Task: estimate the r²SCAN on r²SCAN+rVV10 geometries result for a surface O atom (bonded to 3 Zn, and to Xe of the adsorbate; 1.4 Å below the adsorbate-free surface's top heavy atom) beside reacted XeF2 (split into FXe (on O) and F (on Zn)) on fluorinated ZnO(10-10) (wurtzite) with F at 11.9 per nm² (adsorbed at a surface density of 0.75 × 10¹⁴ per cm²) (remark: the surface is metastable, as it has a lower form; other products may be lower).
Answer: ground-state Bader charge of O -1.11 e and final-state partial charge on O from Bader analysis, including the charge of the core hole -0.75 e

Q: What does r2SCAN give for Lu on Hf's site next to a vacancy of O in monoclinic HfO2 [P21/c] (charge +1, on the O site with 3 Hf at 2.04 to 2.14 Å)?
A: The Q_O (Bader, single atom at r = 2.1 Å from the defect centre) is -1.32 e, the Q_O (Bader, single atom at r = 2.2 Å from the defect centre) is -1.32 e, the average net Bader charge of 2 oxygen atoms at a distance of 2.4 Å from the defect centre is -1.36 e, the Q_Hf (Bader, single atom at r = 2.8 Å from the defect centre) is 2.61 e, the Q_O (Bader, single atom at r = 2.8 Å from the defect centre) is -1.33 e and the average net Bader charge of 4 oxygen atoms at a distance of 3.1 Å from the defect centre is -1.34 e.

Q: What does r²SCAN on r²SCAN+rVV10 geometries give for an O atom (bonded to C; one of 2 alike) of intact adsorbed dicobalt hexacarbonyl tert-butylacetylene on bare TiSi2 (001) substrate (C54 phase) (adsorbed at a surface density of 0.64 × 10¹⁴ per cm²) (remark: the thin slab distorts; the surface is metastable, as it has a lower form; partly dissociated, with a bond stretched by over 18%; a charge-transfer final state, so the main line may lie higher)?
A: The final-state partial charge on O from Bader analysis, including the charge of the core hole is -0.72 e and the Bader electrons gained by the adsorbate upon core-hole creation (overestimates the charge transfer) is 0.92.

Q: What does r²SCAN on r²SCAN+rVV10 geometries give for a surface O atom (bonded to 2 Al, and to Hf of the adsorbate; level with the adsorbate-free surface's top heavy atom; one of 2 alike) beside the adsorbed product of the step O-H* + O-Hf(OH)3* → (O)2Hf(OH)2* + H2O (earlier: HfCl4 binds at O-H and loses Cl as HCl, then H2O replaces the grafted group's Cl with OH, releasing HCl (three times)) on hydroxylated α-Al2O3(0001) (15.3 bridging OH/nm²) (adsorbed at a surface density of 0.73 × 10¹⁴ per cm²) (remark: the product may have lower forms)?
A: The ground-state Bader charge of O is -1.46 e, the final-state partial charge on O from Bader analysis, including the charge of the core hole is -0.85 e and the spread of the O 1s initial-state shifts across like atoms (highest minus lowest) is 0.34 eV.

Q: What does r²SCAN on r²SCAN+rVV10 geometries give for an O atom (bonded to C; O-C 1.18 Å; one of 4 alike) of intact adsorbed dicobalt hexacarbonyl tert-butylacetylene on uncovered (111) face of iridium (adsorbed at a surface density of 0.63 × 10¹⁴ per cm²) (remark: partly dissociated, with a bond stretched by over 18%; at best metastable, as a reacted form is lower)?
A: The ground-state Bader charge of O is -1.14 e, the final-state partial charge on O from Bader analysis, including the charge of the core hole is -0.74 e, the Bader electrons gained by the adsorbate upon core-hole creation (overestimates the charge transfer) is 0.87 and the spread of the O 1s initial-state shifts across like atoms (highest minus lowest) is 0.22 eV.

Task: estimate the r2SCAN result for a complex of P substituting for Ge and Al substituting for Ge in quartz-type GeO2 (charge 0, atom: O with 1 P at 1.50 Å and 1 Al at 1.81 Å, 1.5 Å from the defect).
Answer: ground-state Bader charge of O -1.57 e and Δq_Bader(O) relative to the pristine bulk -0.31 e

Q: What does r²SCAN on r²SCAN+rVV10 geometries give for a surface O atom (bonded to Ge, and to Hf of the adsorbate; 0.1 Å above the adsorbate-free surface's top heavy atom) beside reacted Hf(NMe2)4 (turned into C8H26HfN4O (with H2O from the slab, on Ge and O)) on (OH + H)/Ge(100)-(2×1) (one pair per dimer, all OH on one side of the row) (adsorbed at a surface density of 0.78 × 10¹⁴ per cm²) (remark: other products may be lower)?
A: The ground-state Bader charge of O is -1.27 e and the final-state partial charge on O from Bader analysis, including the charge of the core hole is -0.78 e.

Q: What does r²SCAN on r²SCAN+rVV10 geometries give for a surface O atom (bonded to 3 La, and to Si of the adsorbate; 0.1 Å below the adsorbate-free surface's top heavy atom) beside reacted SiMe3Cl (split into C3H9Si (on O) and Cl (on La)) on (0001)-oriented hexagonal La2O3 with a hydroxylated surface carrying 10.0 OH sites per nm² (adsorbed at a surface density of 0.83 × 10¹⁴ per cm²) (remark: one of several forms of this termination; the surface is metastable, as it has a lower form; other products may be lower)?
A: The ground-state Bader charge of O is -1.56 e.

Q: What does r²SCAN on r²SCAN+rVV10 geometries give for a surface O atom (bonded to 2 Zr, and to Zr of the adsorbate; 0.6 Å below the adsorbate-free surface's top heavy atom; one of 2 alike) beside the adsorbed product of the step O-H* + Zr(NEtMe)4 → O-Zr(NEtMe)3* + HNEtMe on (001)-oriented monoclinic ZrO2 after surface hydroxylation (7.5 × 10¹⁴ OH/cm² in bridging sites) (adsorbed at a surface density of 0.93 × 10¹⁴ per cm²) (remark: the product may have lower forms)?
A: The ground-state Bader charge of O is -1.32 e, the final-state partial charge on O from Bader analysis, including the charge of the core hole is -0.82 e and the spread of the O 1s initial-state shifts across like atoms (highest minus lowest) is 0.21 eV.

Q: What does r²SCAN on r²SCAN+rVV10 geometries give for a surface O atom (bonded to 2 Ga, and to C of the adsorbate; 0.9 Å above the adsorbate-free surface's top heavy atom) beside intact adsorbed acetic acid on clean β-Ga2O3(010) surface (adsorbed at a surface density of 0.73 × 10¹⁴ per cm²) (remark: the surface is metastable, as it has a lower form; at best metastable, as a reacted form is lower; a bond of the surface opens)?
A: The ground-state Bader charge of O is -1.16 e and the final-state partial charge on O from Bader analysis, including the charge of the core hole is -0.71 e.

Task: estimate the r²SCAN on r²SCAN+rVV10 geometries result for an O atom (bonded to C; one of 6 alike) of intact adsorbed dicobalt hexacarbonyl tert-butylacetylene on uncovered (111) face of copper (adsorbed at a surface density of 0.67 × 10¹⁴ per cm²) (remark: partly dissociated, with a bond stretched by over 18%).
Answer: ground-state Bader charge of O -1.16 e, final-state partial charge on O from Bader analysis, including the charge of the core hole -0.75 e, Bader electrons gained by the adsorbate upon core-hole creation (overestimates the charge transfer) 0.84 and spread of the O 1s initial-state shifts across like atoms (highest minus lowest) 0.44 eV

Q: What does r2SCAN give for O replacing S at the I2 fault, (0001) plane, in CdS [P63mc, No. 186] (in the q = 0 charge state)?
A: The Q_Bader(O), site nearest the fault plane is -1.20 e, the distance between oxygen and its closest atom, for O on the site nearest the fault plane is 2.25 Å, the Q_Bader(O), far from the fault is -1.21 e, the nearest-neighbor distance of O far from the fault is 2.249 Å and the defect relaxation volume away from the fault, in the bulk-like region is -22.8 Å3.

Q: What does r2SCAN give for a complex of an Y vacancy and Al substituting for Y in cubic Y2O3 (net charge -3, on 6-fold Y (Y–O distance 2.28 Å) and 6-fold Y (Y–O distances 2.25 to 2.33 Å) sites)?
A: The Q_O (Bader, single atom at r = 3.4 Å from the defect centre) is -1.44 e, the Q_O (Bader, single atom at r = 3.5 Å from the defect centre) is -1.57 e, the Q_O (Bader, single atom at r = 3.9 Å from the defect centre) is -1.43 e, the Q_O (Bader, single atom at r = 4.1 Å from the defect centre) is -1.42 e, the Q_O (Bader, single atom at r = 4.2 Å from the defect centre) is -1.42 e and the Q_Y (Bader, single atom at r = 4.4 Å from the defect centre) is 2.19 e.

Q: What does r²SCAN on r²SCAN+rVV10 geometries give for an O atom (in C4H10GaO3; bonded to O and Ga; accepting an H bond from O) of the adsorbed product of the step O-GaEt2* + O3 → O-GaEt(OOOEt)* (earlier: GaEt3 binds at O-H and loses Et as C2H6) on OH-terminated α-cristobalite SiO2(101) bearing 4.9 single Si–OH groups per square nanometer (adsorbed at a surface density of 0.61 × 10¹⁴ per cm²) (remark: the product may have lower forms)?
A: The ground-state Bader charge of O is -0.66 e, the final-state partial charge on O from Bader analysis, including the charge of the core hole is -0.38 e and the Bader electrons gained by the adsorbate upon core-hole creation (overestimates the charge transfer) is 0.14.

Task: estimate the r²SCAN on r²SCAN+rVV10 geometries result for an O atom (in C3H8O2Ti; bonded to H and Ti; accepting an H bond from O, donating an H bond to O) of the adsorbed product of the step (O)2Ti(OiPr)2* + H2O → (O)2Ti(OH)(OiPr)* + iPrOH (earlier: Ti(OiPr)4 binds at O-H and loses OiPr as iPrOH, then the grafted group loses OiPr as iPrOH to another O-H) on TiO2(001) (anatase, hydroxylated, terminal OH at 4.7 nm⁻²) (adsorbed at a surface density of 0.78 × 10¹⁴ per cm²) (remark: the real surface's full reconstruction is left out; the product may have lower forms).
Answer: ground-state Bader charge of O -1.23 e, final-state partial charge on O from Bader analysis, including the charge of the core hole -0.76 e and Bader electrons gained by the adsorbate upon core-hole creation (overestimates the charge transfer) 0.27

Q: What does r2SCAN give for an O atom (bonded to 4 Hf at 2.12 to 2.21 Å; 2.6 Å from the defect's centre; 4.6 Å into the monoclinic HfO2(001) from the electrode's outer plane) at an O vacancy (2.0 Å into the monoclinic HfO2(001) from the electrode's outer plane) in a stack of TaN–monoclinic HfO2–TaN junction with all three layers (001)-oriented (remark: one small model of the interface; the stack has a lower, rebuilt form; atoms move off their sites)?
A: The ground-state Bader charge of O is -1.39 e and the change in the atom's electron count on creating its core hole, for bands within about 1 eV of the Fermi level is 0.00.

Task: estimate the r²SCAN on r²SCAN+rVV10 geometries result for a surface O atom (bonded to In, and to Sn of the adsorbate; accepting an H bond from O; 0.7 Å above the adsorbate-free surface's top heavy atom) beside the adsorbed product of the step O-Sn(NMe2)3* + H2O → O-Sn(NMe2)2(OH)* + HNMe2 (earlier: Sn(NMe2)4 binds at O-H and loses NMe2 as HNMe2) on hydroxylated bixbyite In2O3(111), with 3.4 bridging OH per nm² (coverage 0.56 per nm²) (remark: the product may have lower forms).
Answer: ground-state Bader charge of O -1.25 e and final-state partial charge on O from Bader analysis, including the charge of the core hole -0.77 e

Task: estimate the r²SCAN on r²SCAN+rVV10 geometries result for an O atom (in C3H7O; bonded to C, and to 3 Ta of the surface) of reacted iPrOH (split into C3H7O (on Ta) and H (on Ta)) on bare θ-TaN(0001), ending in Ta (coverage 1.12 per nm²) (remark: the surface is metastable, as it has a lower form; other products may be lower).
Answer: ground-state Bader charge of O -1.23 e, final-state partial charge on O from Bader analysis, including the charge of the core hole -0.77 e and Bader electrons gained by the adsorbate upon core-hole creation (overestimates the charge transfer) 0.43

Task: estimate the r2SCAN result for a complex of an O vacancy and Si substituting for Al in rhombohedral LaAlO3 [R-3c, No. 167] (in the q = +1 charge state).
Answer: average net Bader charge of 4 oxygen atoms at a distance of 2.1 Å from the defect centre -1.58 e, Q_La (Bader, single atom at r = 2.7 Å from the defect centre) 2.05 e, Q_O (Bader, single atom at r = 2.8 Å from the defect centre) -1.56 e, average net Bader charge of 2 lanthanum atoms at a distance of 2.8 Å from the defect centre 2.08 e, Q_La (Bader, single atom at r = 2.9 Å from the defect centre) 2.11 e and Q_Al (Bader, single atom at r = 2.9 Å from the defect centre) 2.37 e

Task: estimate the r2SCAN result for a complex of Sc substituting for Mg and B substituting for Mg in MgO (charge +2, atom: O with 1 B at 1.41 Å and 4 Mg at 2.18 to 2.25 Å, 1.4 Å from the defect).
Answer: ground-state Bader charge of O -1.66 e and Δq_Bader(O) relative to the pristine bulk 0.01 e

Q: What does r2SCAN give for a complex of a Si-on-Hf antisite defect and a Si-on-Hf antisite defect in zircon-type HfSiO4 (in the q = 0 charge state)?
A: The average net Bader charge of 2 oxygen atoms at a distance of 1.3 Å from the defect centre is -1.60 e, the average net Bader charge of 2 silicon atoms at a distance of 2.1 Å from the defect centre is 3.22 e, the average net Bader charge of 2 oxygen atoms at a distance of 2.4 Å from the defect centre is -1.59 e, the average Bader charge of 2 O atoms 2.8 Å from the defect center (lower-valued of 2 types at that distance) is -1.58 e, the O Bader charge averaged over 2 atoms of the type with the higher signed value among 2 types 2.8 Å from the defect center is -1.47 e and the average net Bader charge of 2 oxygen atoms at a distance of 3.4 Å from the defect centre is -1.57 e.

Task: estimate the r²SCAN on r²SCAN+rVV10 geometries result for an O atom (in a molecule with no bond to the surface; bonded to H and O; accepting an H bond from O, donating an H bond to O; one of 2 alike) of intact adsorbed H2O2 on (OH + H)/Si(100)-(2×1) (one pair per dimer, all OH on one side of the row) (adsorbed at a surface density of 0.85 × 10¹⁴ per cm²) (remark: the surface is metastable, as it has a lower form; at best metastable, as a reacted form is lower).
Answer: ground-state Bader charge of O -0.69 e and spread of the O 1s initial-state shifts across like atoms (highest minus lowest) 0.15 eV